First-principles data

A complex of H in an interstitial position and a C-on-O substitution in o-HfO2 [#29] (charge -1, at a 4-fold site of O, C1 symmetry, local vibrational mode: the 3rd highest of 3) was studied in RPBE at r²SCAN's lattice (remark: its lab check passed, but had no case like this; may lie within the host's longitudinal optical band), where its ν_harm equals 800 cm-1.
Within r²SCAN+rVV10, the band of the antisymmetric C-H stretch of CH2 bonded to C and N (mixed with the antisymmetric C-H stretch of CH3 bonded to N; the lower in wavenumber of 2 such; one mode per cell) at the reacting site after the step Hf(NEtMe)4 → Hf(NEtMe)3* + NEtMe* on bare α-quartz SiO2(0001), closed by siloxane bridges (simulation cell of 1.4 nm²) (remark: such values missed their lab check in r2SCAN+rVV10; the product may have lower forms) is found to have a ν̃_harm of 2984 cm-1, an anharmonic wavenumber estimated from a Morse potential of 2850 cm-1 and a vibrational wavenumber in the harmonic approximation with hydrogen exchanged for deuterium of 2210 cm-1.
A complex of C in an interstitial position and a substitutional Al atom in c-Si (charge 0, C2v symmetry, local vibrational mode: the highest of 3) was studied in PBEsol at r²SCAN's lattice, where its harmonic frequency calculated in the 64-atom host supercell with one k-point equals 973 cm-1.
H in an interstitial position in α-Al2O3 (charge +1, C1 symmetry, local vibrational mode: the 2nd highest of 3, a bend or wag of H across its bond to O) was studied in HSE06 at r²SCAN's lattice, where its ν_harm equals 1309 cm-1.
Within r²SCAN+rVV10, the band of the antisymmetric N-H stretch of weakly hydrogen-bonded NH2 bonded to Si (2 modes per cell) at the reacting site after the step N-H* + Hf(MeCp)2Me(OMe) → N-Hf(MeCp)2(OMe)* + CH4 on β-Si3N4(0001) (NH2: 6.0 nm⁻², NH: 6.0 nm⁻²) (simulation cell of 1.5 nm²) (remark: such values missed their lab check in r2SCAN+rVV10; the product may have lower forms) is found to have an intensity-weighted average harmonic wavenumber of 3594 cm-1 and a vibrational wavenumber in the harmonic approximation with hydrogen exchanged for deuterium of 2649 cm-1.
Within RPBE at r²SCAN's lattice, a complex of H in an interstitial position and an O-on-C substitution in 4H-SiC [#186] (4H polytype, charge +1, C1 symmetry, local vibrational mode: the 2nd highest of 4, a bend or wag of H across its bonds to Si and Si) (remark: the structure may be metastable in r2SCAN) is found to have a ν_harm of 1108 cm-1.
Sn on Ga's site next to interstitial H in wurtzite GaN [P63mc] (charge 0, Cs symmetry, local vibrational mode: the 2nd highest of 3) was studied in PBEsol at r²SCAN's lattice, where its harmonic frequency calculated in the 72-atom host supercell with one k-point equals 1261 cm-1.
The band of the bend of GeH bonded to three Ge (4 modes per cell) at the reacting site after the step PH3(g) → PH2* + H* (at two bonded surface atoms (bare Ge and bare Ge)) on otherwise hydrogen-covered germanium (110) face (simulation cell of 1.4 nm²) was studied in PBEsol (remark: the product may have lower forms), where its intensity-weighted average harmonic wavenumber equals 538 cm-1.
N in an interstitial position in m-ZrO2 (charge +3, C1 symmetry, local vibrational mode: the highest of 3, mainly a stretch of O-N) was studied in r2SCAN (remark: its lab check passed, but had no case like this), where its ν_harm equals 1285 cm-1, its harmonic vibrational frequency with the defect's ¹⁴N replaced by ¹⁵N equals 1260 cm-1 and its harmonic frequency ω with an O atom 1.26 Å away from the defect's N labeled as ¹⁸O instead of ¹⁶O equals 1260 cm-1.
gaseous ZnClI⁻ (doublet, anion of: chloroiodozinc) was studied in ωB97X-D3(BJ), where its vibrational wavenumber in the harmonic approximation (mode 1 out of 3, lowest first) equals 71 cm-1, its vibrational wavenumber in the harmonic approximation (mode 2 out of 3, lowest first) equals 180 cm-1 and its vibrational wavenumber in the harmonic approximation (mode 3 out of 3, lowest first) equals 297 cm-1.
Within HSE06 at r²SCAN's lattice, a complex of an O interstitial and a Sn-on-In substitution in ZnGaInO4 [#10] (Ga and Zn ordered in rows, charge +1, C1 symmetry, local vibrational mode: the only one, mainly a stretch of O-O) (remark: its lab check passed, but had no case like this; the structure may be metastable in r2SCAN) is found to have a ν_harm of 1089 cm-1.
Within ωB97X-D3(BJ), gaseous BrCN⁻ (doublet, anion of: cyanogen bromide) is found to have a vibrational wavenumber in the harmonic approximation (mode 1 out of 4, lowest first) of 67 cm-1, a vibrational wavenumber in the harmonic approximation (mode 2 out of 4, lowest first) of 72 cm-1, a vibrational wavenumber in the harmonic approximation (mode 3 out of 4, lowest first) of 233 cm-1 and a vibrational wavenumber in the harmonic approximation (mode 4 out of 4, lowest first) of 2219 cm-1.